Simulation summary

Q: What does r2SCAN give for F3KLi2 (space group Immm, #71) (remark: doubtful)?
A: The hole eff. mass (directional harmonic avg.) is 2.409 m_e.

Q: What does PBEsol give for AsBaRu (space group P4/nmm, #129)?
A: The basal-plane ρλ is 25.81 10⁻¹⁶ Ω m², the c-axis resistivity–mean free path product is 28.33 10⁻¹⁶ Ω m² and the Poisson's ratio (Hill) is 0.231.

Q: What does PBEsol give for FeRh2Zr3 (space group P4/mmm, #123) (remark: without LO-TO splitting)?
A: The highest optical phonon frequency at Γ is 214 cm-1.

Task: estimate the mBEEF result for KCaYF6 (space group P-6).
Answer: volume 13.6 Å3/atom

Task: estimate the MACE-MPA-0 (machine-learned potential) result for Sr5CaSn2O2 (space group I4/mmm).
Answer: E_form -1.58 eV/atom

Task: estimate the mTASK result for MgN6Sr2Zr3 (space group C2/m, #12).
Answer: hole eff. mass (directional harmonic avg.) 0.440 m_e

Task: estimate the r2SCANh+SOC result for Hg2S5Te2Zn5 (space group R3m, #160).
Answer: calculated lowest direct bandgap 0.417 eV

Q: What does LDA give for I6SnSr2 (space group C2/m, #12)?
A: The electron band mass is 0.67 m_e.